| crystal | symmetry | system | functional | remark | result | measured |
|---|---|---|---|---|---|---|
| chalcopyrite MgSiAs2 | I-42d | temperature: 300 | Boltzmann equation in r2SCAN | - | mean phonon thermal conductivity at 300 K calculated with the r2SCAN functional 21.2 W/m-K; lowest principal lattice thermal conductivity at 300 K from the phonon Boltzmann equation with r2SCAN force constants 21.06 W/m-K; ratio of maximum to minimum directional lattice thermal conductivity at 300 K from the Boltzmann transport equation with the r2SCAN functional 1.02; mean relative phonon linewidth at 300 K (BTE, r2SCAN) 0.54 %; coherence fraction κ_C/(κ_P + κ_C) at 300 K from r2SCAN BTE calculations 0.61 % | - |
| half-Heusler HfCoSb | F-43m | temperature: 300 | Boltzmann equation in r2SCAN | - | mean phonon thermal conductivity at 300 K calculated with the r2SCAN functional 22.3 W/m-K; lowest principal lattice thermal conductivity at 300 K from the phonon Boltzmann equation with r2SCAN force constants 22.25 W/m-K; ratio of maximum to minimum directional lattice thermal conductivity at 300 K from the Boltzmann transport equation with the r2SCAN functional 1.00; mean relative phonon linewidth at 300 K (BTE, r2SCAN) 0.49 %; coherence fraction κ_C/(κ_P + κ_C) at 300 K from r2SCAN BTE calculations 0.30 % | thermal conductivity = 15 W/(m K) (half-Heusler, 323 K, undoped) |
| CuBe3BS5 | C2221 | temperature: 300 | Boltzmann equation in r2SCAN | - | mean phonon thermal conductivity at 300 K calculated with the r2SCAN functional 18.7 W/m-K; lowest principal lattice thermal conductivity at 300 K from the phonon Boltzmann equation with r2SCAN force constants 15.29 W/m-K; ratio of maximum to minimum directional lattice thermal conductivity at 300 K from the Boltzmann transport equation with the r2SCAN functional 1.36; mean relative phonon linewidth at 300 K (BTE, r2SCAN) 0.70 %; coherence fraction κ_C/(κ_P + κ_C) at 300 K from r2SCAN BTE calculations 1.92 % | - |
| Ir3AlGe3 | P41212 | temperature: 300 | Boltzmann equation in r2SCAN | - | mean phonon thermal conductivity at 300 K calculated with the r2SCAN functional 2.74 W/m-K; lowest principal lattice thermal conductivity at 300 K from the phonon Boltzmann equation with r2SCAN force constants 2.45 W/m-K; ratio of maximum to minimum directional lattice thermal conductivity at 300 K from the Boltzmann transport equation with the r2SCAN functional 1.18; mean relative phonon linewidth at 300 K (r2SCAN) 1.9 %; coherence fraction κ_C/(κ_P + κ_C) at 300 K from r2SCAN BTE calculations 10.30 % | - |
| Cs4VSe4 | P42/nmc | temperature: 300 | Boltzmann equation in r2SCAN | without scattering by spins | mean phonon thermal conductivity at 300 K calculated with the r2SCAN functional 0.37 W/m-K; lowest principal lattice thermal conductivity at 300 K from the phonon Boltzmann equation with r2SCAN force constants 0.36 W/m-K; ratio of maximum to minimum directional lattice thermal conductivity at 300 K from the Boltzmann transport equation with the r2SCAN functional 1.03 | - |
| zircon-type ScPO4 | I41/amd | temperature: 300 | Boltzmann equation in r2SCAN | - | mean phonon thermal conductivity at 300 K calculated with the r2SCAN functional 17.0 W/m-K; lowest principal lattice thermal conductivity at 300 K from the phonon Boltzmann equation with r2SCAN force constants 14.41 W/m-K; ratio of maximum to minimum directional lattice thermal conductivity at 300 K from the Boltzmann transport equation with the r2SCAN functional 1.55; mean relative phonon linewidth at 300 K (BTE, r2SCAN) 1.09 %; coherence fraction κ_C/(κ_P + κ_C) at 300 K from r2SCAN BTE calculations 3.79 % | - |
| Mg2NiO3 | P-3m1 | temperature: 300 | Boltzmann equation in r2SCAN | without scattering by spins | mean phonon thermal conductivity at 300 K calculated with the r2SCAN functional 23.4 W/m-K; lowest principal lattice thermal conductivity at 300 K from the phonon Boltzmann equation with r2SCAN force constants 17.85 W/m-K; ratio of maximum to minimum directional lattice thermal conductivity at 300 K from the Boltzmann transport equation with the r2SCAN functional 1.47 | - |
| Ru2ZrSi | Fm-3m | temperature: 300 | Boltzmann equation in r2SCAN | - | mean phonon thermal conductivity at 300 K calculated with the r2SCAN functional 16.2 W/m-K; lowest principal lattice thermal conductivity at 300 K from the phonon Boltzmann equation with r2SCAN force constants 16.15 W/m-K; ratio of maximum to minimum directional lattice thermal conductivity at 300 K from the Boltzmann transport equation with the r2SCAN functional 1.00; mean relative phonon linewidth at 300 K (BTE, r2SCAN) 0.59 %; coherence fraction κ_C/(κ_P + κ_C) at 300 K from r2SCAN BTE calculations 1.20 % | - |
| orthorhombic YF3 | - | temperature: 300 | Boltzmann equation in r2SCAN | - | mean phonon thermal conductivity at 300 K calculated with the r2SCAN functional 4.3 W/m-K; lowest principal lattice thermal conductivity at 300 K from the phonon Boltzmann equation with r2SCAN force constants 3.10 W/m-K; ratio of maximum to minimum directional lattice thermal conductivity at 300 K from the Boltzmann transport equation with the r2SCAN functional 1.59; mean relative phonon linewidth at 300 K (BTE, r2SCAN) 2.60 %; coherence fraction κ_C/(κ_P + κ_C) at 300 K from r2SCAN BTE calculations 13.00 % | - |
| ZnAlReN4 | I-4 | temperature: 300 | Boltzmann equation in r2SCAN | - | mean phonon thermal conductivity at 300 K calculated with the r2SCAN functional 30.3 W/m-K; lowest principal lattice thermal conductivity at 300 K from the phonon Boltzmann equation with r2SCAN force constants 26.50 W/m-K; ratio of maximum to minimum directional lattice thermal conductivity at 300 K from the Boltzmann transport equation with the r2SCAN functional 1.43; mean relative phonon linewidth at 300 K (BTE, r2SCAN) 1.13 %; coherence fraction κ_C/(κ_P + κ_C) at 300 K from r2SCAN BTE calculations 0.32 % | - |
| GeSi4C5 | I-4 | temperature: 300 | Boltzmann equation in r2SCAN | - | mean phonon thermal conductivity at 300 K calculated with the r2SCAN functional 162.7 W/m-K; lowest principal lattice thermal conductivity at 300 K from the phonon Boltzmann equation with r2SCAN force constants 155.55 W/m-K; ratio of maximum to minimum directional lattice thermal conductivity at 300 K from the Boltzmann transport equation with the r2SCAN functional 1.07; mean relative phonon linewidth at 300 K (BTE, r2SCAN) 0.17 %; coherence fraction κ_C/(κ_P + κ_C) at 300 K from r2SCAN BTE calculations 0.08 % | - |
| chalcopyrite ZnSiSb2 | - | temperature: 300 | Boltzmann equation in r2SCAN | - | mean phonon thermal conductivity at 300 K calculated with the r2SCAN functional 20.6 W/m-K; lowest principal lattice thermal conductivity at 300 K from the phonon Boltzmann equation with r2SCAN force constants 19.82 W/m-K; ratio of maximum to minimum directional lattice thermal conductivity at 300 K from the Boltzmann transport equation with the r2SCAN functional 1.06; mean relative phonon linewidth at 300 K (BTE, r2SCAN) 0.53 %; coherence fraction κ_C/(κ_P + κ_C) at 300 K from r2SCAN BTE calculations 0.64 % | - |